Computed values

triclinic AlGaMgSe3Te (P1, no. 1) / r2SCAN+rVV10 / ΔE_hull: 37 meV/atom / E_coh per atom: 3.67 eV atom⁻¹ / ρ: 4.30 g/cc / formation energy per atom including spin-orbit coupling: -0.921 eV atom⁻¹